Computed values

| Crystal | Space group | Theory | Result |
|---|---|---|---|
| CdSiP2 | Pmc21 | r2SCAN meta-GGA | high-frequency dielectric constant ε_∞ 9.42 |
| Sr2Nb2O7 (strontium pyroniobate) | Ima2, no. 46 | r2SCAN meta-GGA | high-frequency dielectric constant ε_∞ 4.59; lowest optical phonon frequency ω_opt(Γ) 52 1/cm; highest zone-centre vibrational frequency including the LO shift 869 1/cm; average frequency of the IR-active modes 92 1/cm; ionic contribution to the static dielectric constant 57.0 |
| AlO(CNO) | Pmmn, no. 59 | r2SCAN meta-GGA | high-frequency dielectric constant ε_∞ 2.80 |
| La3LuSe6 | Pnnm, no. 58 | r2SCAN meta-GGA | high-frequency dielectric constant ε_∞ 7.84 |
| CdMoTeO6 | P-421m | r2SCAN meta-GGA | high-frequency dielectric constant ε_∞ 4.46 |
| ordered ZnSe0.5S1.5 | P21, no. 4 | r2SCAN meta-GGA | high-frequency dielectric constant ε_∞ 8.14; lowest optical phonon frequency ω_opt(Γ) 63 1/cm; highest zone-centre vibrational frequency including the LO shift 490 1/cm |
| KBi2ScO6 | R3, no. 146 | r2SCAN meta-GGA | high-frequency dielectric constant ε_∞ 5.00; lowest optical phonon frequency ω_opt(Γ) 96 1/cm; highest zone-centre vibrational frequency including the LO shift 704 1/cm; average frequency of the IR-active modes 135 1/cm |
| Al(N3)Cl2 | C2/m, no. 12 | r2SCAN meta-GGA | high-frequency dielectric constant ε_∞ 3.08 |